## MoC [No. 187], In diffusing by the vacancy mechanism, C-substitutional, in a pair with V_C, rich limits at Δμi = 0 or zero vacancy formation energy, whichever is reached first, without other compounds
optB86b-vdW on r²SCAN geometries results
remark: the same calculation in r2SCAN missed its lab check; an upper bound; diffusion in real samples may be far faster
activation energy of diffusion with equilibrium vacancies, Mo-rich: 3.73 eV
activation energy of diffusion with equilibrium vacancies, C-rich: 4.18 eV

## ScAl [Pm-3m], W migration by the vacancy mechanism, starting from W on Sc's site and a vacancy of Sc, whose lowest pair has W moved to Al's site, rich limits set by the pure elements or spontaneous vacancies, ignoring other compounds
PBEsol on r²SCAN geometries results
remark: the same calculation in r2SCAN missed its lab check; diffusion in real samples may be far faster
activation energy of diffusion with equilibrium vacancies, Sc-rich: 2.56 eV
activation energy of diffusion with equilibrium vacancies, Al-rich: 1.63 eV

## OsAl [No. 221], Cu diffusing by the vacancy mechanism, Al-substitutional, in a pair with V_Al, rich limits at Δμi = 0 or zero vacancy formation energy, whichever is reached first, without other compounds
r2SCAN results
remark: this method missed its lab check; an upper bound; a lower path may be missing; diffusion in real samples may be far faster
activation energy of diffusion with equilibrium vacancies, Os-rich: 5.44 eV
activation energy of diffusion with equilibrium vacancies, Al-rich: 6.32 eV

## Nb4N3 [No. 139], Mg diffusing by the vacancy mechanism, Nb-substitutional, in a pair with V_Nb, rich limits at Δμi = 0 or zero vacancy formation energy, whichever is reached first, without other compounds
optB86b-vdW on r²SCAN geometries results
remark: the same calculation in r2SCAN missed its lab check; diffusion in real samples may be far faster
activation energy of diffusion with equilibrium vacancies, Nb-rich: 5.39 eV
activation energy of diffusion with equilibrium vacancies, N-rich: 3.38 eV

## RuSi [Pm-3m], Sc migration by the vacancy mechanism, on Si's site, paired with a vacancy of Si, rich limits set by the pure elements or spontaneous vacancies, ignoring other compounds
PBEsol on r²SCAN geometries results
remark: the same calculation in r2SCAN missed its lab check; diffusion in real samples may be far faster
activation energy of diffusion with equilibrium vacancies, Ru-rich: 3.36 eV
activation energy of diffusion with equilibrium vacancies, Si-rich: 4.28 eV

## TiSi2 [Cmcm], Re migration by the vacancy mechanism, on Ti's site, paired with a vacancy of Ti, axes a < c < b, rich limits set by the pure elements or spontaneous vacancies, ignoring other compounds
PBEsol on r²SCAN geometries results
remark: the same calculation in r2SCAN missed its lab check; an upper bound; diffusion in real samples may be far faster
activation energy of diffusion with equilibrium vacancies, Ti-rich: 7.34 eV
activation energy of diffusion with equilibrium vacancies, Si-rich: 5.32 eV

## AuAl2 [No. 225], Ti diffusing by the vacancy mechanism, Al-substitutional, in a pair with V_Al, rich limits at Δμi = 0 or zero vacancy formation energy, whichever is reached first, without other compounds
RPBE on r²SCAN geometries results
remark: the same calculation in r2SCAN missed its lab check; diffusion in real samples may be far faster
activation energy of diffusion with equilibrium vacancies, Au-rich: 1.74 eV
activation energy of diffusion with equilibrium vacancies, Al-rich: 2.37 eV

## RuAl [No. 221], Nb diffusing by the vacancy mechanism, starting pair Nb_Ru–V_Ru, lowest pair with Nb at Al's site, elemental or spontaneous-vacancy rich limits, no competing compounds
RPBE on r²SCAN geometries results
remark: the same calculation in r2SCAN missed its lab check; an upper bound; diffusion in real samples may be far faster
activation energy of diffusion with equilibrium vacancies, Ru-rich: 3.66 eV
activation energy of diffusion with equilibrium vacancies, Al-rich: 2.39 eV

## Ni2Si [No. 62], Ir diffusing by the vacancy mechanism, substitutional on the Ni site, paired with a Ni vacancy, b < a < c setting, chemical potentials limited by the elemental phases or spontaneous vacancy formation, competing compounds neglected
PBEsol on r²SCAN geometries results
remark: the same calculation in r2SCAN missed its lab check; diffusion in real samples may be far faster
activation energy of diffusion with equilibrium vacancies, Ni-rich: 2.57 eV
activation energy of diffusion with equilibrium vacancies, Si-rich: 1.63 eV

## TiAlN2 [No. 141], Sb diffusing by the vacancy mechanism, ordered compound, not a random alloy, X_N–V_N pair (X = migrating atom)
RPBE on r²SCAN geometries results
remark: the same calculation in r2SCAN missed its lab check; diffusion in real samples may be far faster
activation energy of diffusion with equilibrium vacancies, referenced to N2: 5.35 eV

## Ta2AlC [No. 194], Sb diffusing by the vacancy mechanism, replacing aluminum, with an aluminum-site vacancy as its partner
optB86b-vdW on r²SCAN geometries results
remark: the same calculation in r2SCAN missed its lab check; diffusion in real samples may be far faster
Ea for diffusion, equilibrium cv, vs. bulk Al: 3.17 eV

## HfN [No. 225], Ga diffusing by the vacancy mechanism, N-substitutional, in a pair with V_N, rich limits at Δμi = 0 or zero vacancy formation energy, whichever is reached first, without other compounds
PBEsol on r²SCAN geometries results
remark: the same calculation in r2SCAN missed its lab check; diffusion in real samples may be far faster
activation energy of diffusion with equilibrium vacancies, Hf-rich: 3.31 eV
activation energy of diffusion with equilibrium vacancies, N-rich: 5.21 eV

## IrSi [No. 62], Nb diffusing by the vacancy mechanism, substitutional on the Ir site, paired with an Ir vacancy, b < a < c setting, chemical potentials limited by the elemental phases or spontaneous vacancy formation, competing compounds neglected
PBEsol on r²SCAN geometries results
remark: the same calculation in r2SCAN missed its lab check; an upper bound; diffusion in real samples may be far faster
activation energy of diffusion with equilibrium vacancies, Ir-rich: 4.61 eV
activation energy of diffusion with equilibrium vacancies, Si-rich: 3.15 eV

## CoSi2 [Fm-3m], Ca migration by the vacancy mechanism, on Si's site, paired with a vacancy of Si, rich limits set by the pure elements or spontaneous vacancies, ignoring other compounds
PBEsol on r²SCAN geometries results
remark: the same calculation in r2SCAN missed its lab check; an upper bound; diffusion in real samples may be far faster
activation energy of diffusion with equilibrium vacancies, Co-rich: 1.86 eV
activation energy of diffusion with equilibrium vacancies, Si-rich: 2.73 eV

## Ru2Al3 [I4/mmm], Ir migration by the vacancy mechanism, on Al's site, paired with a vacancy of Al, rich limits set by the pure elements or spontaneous vacancies, ignoring other compounds
optB86b-vdW on r²SCAN geometries results
remark: the same calculation in r2SCAN missed its lab check; an upper bound; diffusion in real samples may be far faster
activation energy of diffusion with equilibrium vacancies, Ru-rich: 2.43 eV
activation energy of diffusion with equilibrium vacancies, Al-rich: 3.54 eV

## PtAl2 [Fm-3m], Si migration by the vacancy mechanism, on Al's site, paired with a vacancy of Al, rich limits set by the pure elements or spontaneous vacancies, ignoring other compounds
r2SCAN results
remark: this method missed its lab check; diffusion in real samples may be far faster
activation energy of diffusion with equilibrium vacancies, Pt-rich: 2.40 eV
activation energy of diffusion with equilibrium vacancies, Al-rich: 3.85 eV

## VN [No. 187], Mn diffusing by the vacancy mechanism, at a V lattice site with a paired V vacancy, rich limits bounded by the pure elements or by spontaneously forming vacancies, no competing compounds included
RPBE on r²SCAN geometries results
remark: the same calculation in r2SCAN missed its lab check; diffusion in real samples may be far faster
activation energy of diffusion with equilibrium vacancies, V-rich: 6.24 eV
activation energy of diffusion with equilibrium vacancies, N-rich: 4.29 eV

## ZrC [No. 225], Ir diffusing by the vacancy mechanism, Zr-substitutional, in a pair with V_Zr, rich limits at Δμi = 0 or zero vacancy formation energy, whichever is reached first, without other compounds
optB86b-vdW on r²SCAN geometries results
remark: the same calculation in r2SCAN missed its lab check; a lower path may be missing; diffusion in real samples may be far faster
activation energy of diffusion with equilibrium vacancies, Zr-rich: 10.86 eV
activation energy of diffusion with equilibrium vacancies, C-rich: 9.67 eV

## RuTi [Pm-3m], Hf migration by the vacancy mechanism, starting from Hf on Ru's site and a vacancy of Ru, whose lowest pair has Hf moved to Ti's site, rich limits set by the pure elements or spontaneous vacancies, ignoring other compounds
r2SCAN results
remark: this method missed its lab check; a structure wasn't relaxed in its final electronic state; may not be converged with the cell's size; an upper bound; diffusion in real samples may be far faster
activation energy of diffusion with equilibrium vacancies, Ru-rich: 6.40 eV
activation energy of diffusion with equilibrium vacancies, Ti-rich: 4.70 eV